PBEsol+D3(BJ) run on Al3In3P2As3Sb (Pmm2) (remark: doubtful: it includes the strain energy of another functional's geometry) finished: E_f = -0.20 eV per atom
SCAN+rVV10 run on Zr2MoB6 (P6/mmm), neutral Zr-site vacancy, 27-atom host supercell finished: density of states N(E) averaged over approximately EF ± 0.4 eV = 0.281 states/eV per atom
DFT-r2SCAN run on Ni2Co4PdPt (Pm) (remark: doubtful: it includes the strain energy of another functional's geometry) finished: alloy formation enthalpy from the P3m1 parent compounds NiCo2Pd and NiCo2Pt = -2.246 meV atom⁻¹
DFT-r2SCAN run on Rb2ZrBr3Cl3 (Fmm2) (remark: doubtful) finished: electron effective mass = 1.66 mₑ
revTPSS run on ScTe (P63/mmc), W substituting for Sc, 25% W finished: density of states N(E) averaged over approximately EF ± 0.4 eV = 0.651 states/eV per atom
rev-vdW-DF2 run on HfTiNbSn, thin film exposing the (110) face, about 12 Å thick, with aluminum in place of the outermost tin finished: density of states N(E) averaged over approximately EF ± 0.2 eV = 1.040 states/eV per atom
DFT-PBEsol run on ScZnGaO4 (R3m), P on the O site (next to 3 Sc and 1 Zn), 1-in-16 replacement finished: substitution energy = 6.60 eV
DFT-PBEsol run on AlB2-type TaB2, Te on the B site, 1-in-16 replacement finished: density of states N(E) averaged over approximately EF ± 0.4 eV = 0.363 states/eV per atom